Calculated properties

## ordered Mg₀.₂₅Cd₀.₇₅O (Pmm2, no. 25), at 10 GPa
DFT (PBEsol) results
calculated density: 7.608 g/cm³
average nearest-neighbour interatomic distance: 2.186 Å
Cd-site bond length averaged over the 4 nearest neighbours: 2.261 Å

## SiIn (I4̄m2, no. 119), at 0.5 GPa
DFT (PBE) results
theoretical Eg: 0.00 eV